First-principles data

ZrO2, polar orthorhombic Pca21 structure, O sublattice 3.12% vacant with no charge compensation, stress-free, Zr32O62 cell, single domain, axis 1 the long one and 3 along the polarization as counted from fluorite; r²SCAN+rVV10 (remark: not checked against measurements); piezoelectric modulus d33: -4.5 pm/V; piezoelectric modulus d31: -1.5 pm/V; piezoelectric modulus d32: -2.9 pm/V; piezoelectric modulus d15: -2.6 pm/V; piezoelectric modulus d24: 8.1 pm/V; effective piezoelectric coefficient d33,f of a clamped film along c: -6.04 pm/V
a-TiO2 slab with 4.1 surface OH per nm², tetrakis(dimethylamido)hafnium adsorbed on a full inhibitor layer of butanethiol (bound by BuSH + OH* → C4H9S* + H2O; 2.7 per nm²), less one molecule per cell,, 1.46 nm² cell, gas at 10 Pa; transition-state theory on HSE06-D3(BJ)//r²SCAN+rVV10 (remark: not checked against measurements; one patch of a glass that a learned potential made; with estimated vibrations); log₁₀ of the equilibrium fractional surface coverage of the undissociated molecule at 250 °C, reactions excluded: -0.5
bare W(110) slab, tetrakis(tert-butoxo)hafnium adsorbed on a full inhibitor layer of trimethoxy(propyl)silane (bound by Si(nPr)(OMe)3 → SiC5H13O2* + CH2O* + ½ H2; 2.0 per nm²), 1.48 nm² cell; r²SCAN+rVV10 (remark: not checked against measurements); molecular adsorption energy (negative if bound): -1.07 eV
2H-WSe2 in P63/mmc, H on Se's site; r²SCAN+rVV10 (remark: the spin is unsure); no. of unpaired electrons for defect charge +1: 0.0; no. of unpaired electrons for defect charge 0: 1; μ_H in the PAW sphere at defect charge state q = 0: -0.01 Bohr magnetons